pristine (110) facet of GaP, reaction Be (adatom) + Ga (top layer) → Be (top layer) + Ga (adatom) (incorporation of an adatom), in-plane supercell area of 1.25 nm² by rev-vdW-DF2//r²SCAN+rVV10 (remark: not checked against measurements) → incorporation energy (negative if favourable) -1.35 eV
fcc Ag(111) / bcc W(110) junction, bottom-up, matched 14:15 in-plane cells, ≤ 1.6% lattice strain, aligned close-packed directions by PBEsol + SOC + Landauer transport (remark: the same calculation in r2SCAN missed its lab check; an idealized interface) → specific resistance 3.41 fΩ m², mean electron reflection probability (incident from the lower Ag) 75.1 %, mean electron reflection probability (incident from the upper W) 71.5 %, Landauer conductance per area 0.2148 ×10¹⁵ S/m²
OH/H-terminated GaAs(110) (one OH on each surface Ga, one H on each surface As), band of the O-H stretch of OH bonded to Ga (4 modes per cell) at the reacting site before the step O-H* + SiMe3(NMe2) → O-SiMe3* + HNMe2, in-plane cell area of 1.4 nm² by DFT-PBEsol → mean length of the stretching bonds 0.974 Å
α-quartz SiO2 (P3221), Ge on Si's site next to interstitial Li, charge 0, spin 1/2, about C1 symmetry, nucleus: O with 1 Si at 1.60 Å and 1 Ge at 1.81 Å, 1.81 Å from the atom with the most spin by DFT-HSE06 (remark: this charge is never the stable one) → isotropic ¹⁷O hyperfine coupling a -122 MHz, axial ¹⁷O hyperfine coupling b (A∥ = a + 2b) -28.0 MHz, quadrupole coupling eQVzz/h of ¹⁷O -4.83 MHz, field-gradient asymmetry η 0.67, net spin on the atom (in its Voronoi cell) 0.166 electrons, net s spin on the atom (in its PAW sphere) 0.014 electrons
cubic diamond (carbon), palladium at a substitutional site, charge 0, spin 1, about C3v symmetry, nucleus: Pd with 7 C at 1.85 to 2.50 Å, part of the defect and with the most spin by PBEsol on HSE06 geometries → net spin on the atom (in its Voronoi cell) 0.487 electrons
gaseous Y(N(CH3)2)Cl2 by ωB97X-D3(BJ) → dipole moment 3.07 D
a-In–Ga–Zn–O with cation ratio In:Ga:Zn = 10:1:1, 13 O atoms (those within 4 Å of the defect) at an O vacancy (charge +2; the missing O was bonded to 4 In; nearest metals In at 2.1 Å, In at 2.2 Å, In at 2.5 Å, In at 2.7 Å and In at 3.0 Å) by DFT-r2SCAN (remark: not checked against measurements; a learned potential made the glass; includes a lasting rearrangement of the glass; without the cell's charged background, about 0.2 eV higher per unit of positive charge) → mean initial-state O 1s binding-energy shift (relative to the same atoms without the defect) 0.02 eV
reaction SiH3N(CH3)2* → N(CH3)2* + SiH3* on Si-terminated tetragonal WSi2(112) precovered with 4.8 CH3 per nm², in-plane cell area 1.24 nm² by optB88-vdW//rev-vdW-DF2 (remark: the same calculation in rev-vdW-DF2 missed its lab check on clean surfaces' barriers; the layer rearranges into a higher form than its reference, and a lower one may exist; it binds differently on the clean surface) → energy of the transition state less that on the clean surface, both relative to the gas 1.37 eV